DFT results

rhombohedral InScSe2 in R-3m, rhombohedral | PBEsol | lowest optical phonon at the zone centre (negative if imaginary): 52.39 cm⁻¹
monoclinic C2H8AtN in C2/m, monoclinic | rVV10 | electron effective mass: 0.68 electron masses
orthorhombic Co2IrRu3W2 in Pmm2, orthorhombic | PBEsol | volume: 13.1 Å³ per atom
triclinic C9H5N in P-1, triclinic, P = 2 GPa | rVV10 | lowest optical phonon at the zone centre (negative if imaginary): 40.58 cm⁻¹
monoclinic NbSe4V in Pm, monoclinic, lattice parameters set to NbMoSe4 values | LDA | magnetic moment: 0.09 μB per atom
cubic vanadium(III) fluoride in Pm-3m, cubic | r2SCAN | density of states within about 0.2 eV of the Fermi level: 0.749 states/eV per atom | mean Fermi velocity: 1.895 10⁵ m/s | spin polarisation near the Fermi level: 100 % | largest spin moment on one atom: 1.891 μB
trigonal CdCo7O8 in P3m1, trigonal | MACE-MPA-0 (machine-learned potential) (remark: not the ground state) | shear modulus (Hill average): 39.70 GPa | Young's modulus (Hill average): 109.3 GPa | elastic constant C11: 206.3 GPa | elastic constant C12: 121.6 GPa | elastic constant C13: 114.9 GPa | elastic constant C33: 215.6 GPa
tetragonal CdHgSeTe in P4/mmm, tetragonal | PBEsol | formation energy: -0.22 eV per atom
tetragonal AuLi2S2 in I4/mmm, tetragonal | LDA | calculated band gap: 0.00 eV
hexagonal F6K2Li in P-62m, hexagonal | LAK (remark: doubtful: it includes the strain energy of another functional's geometry) | formation energy: -1.81 eV per atom
orthorhombic CdPb2SnTe4 in Cmmm, orthorhombic | r2SCAN | lattice constant a: 9.019 Å | lattice constant b: 12.78 Å | lattice constant c: 4.534 Å | density: 7.348 g/cm³ | mean distance to the nearest neighbour: 3.165 Å
Au2Ag6Bi in Immm | r2SCAN | longest distance from Au to its first shell of neighbours: 3.093 Å
orthorhombic B6Mn5 in Cmmm, orthorhombic, magnetic ordering: ferromagnetic | HSE06 (remark: doubtful) | volume: 8.7 Å³ per atom
monoclinic C4Ca3Co in C2/m, monoclinic | HSE06 | formation energy: -0.01 eV per atom
orthorhombic NSnZr3 in Cmcm, orthorhombic | HSE06 | volume: 18.1 Å³ per atom
cubic F6RhTl2 in Fm-3m, cubic, under uniaxial strain of -3% in the [110] direction | HSE06 | largest spin moment on one atom: 0.763 μB